Simulation summary

[rev-vdW-DF2] Zn substituting for one Ti atom at a depth of 5.1 Å in Si/Ti-terminated TiSi(210), axes b < c < a: Zn z-coordinate relative to the top atoms of the clean slab (positive towards vacuum) = -5.22 angstrom, Δr(Zn) relative to the lattice site = 0.18 angstrom, nearest-neighbor Zn–Si distance = 2.46 angstrom, atoms-in-molecules (AIM) charge of zinc = 0.25 e, maximum host-atom displacement Δr_max = 0.08 angstrom
[rev-vdW-DF2] Zn in place of one Ti atom 0.2 Å below the TiN(100) surface (remark: run without spin, though it may be magnetic): Zn z-coordinate relative to the top atoms of the clean slab (positive towards vacuum) = 0.13 angstrom, Δr(Zn) relative to the lattice site = 0.30 angstrom, nearest-neighbor Zn–N distance = 2.17 angstrom, atoms-in-molecules (AIM) charge of zinc = 1.07 e, maximum host-atom displacement Δr_max = 0.06 angstrom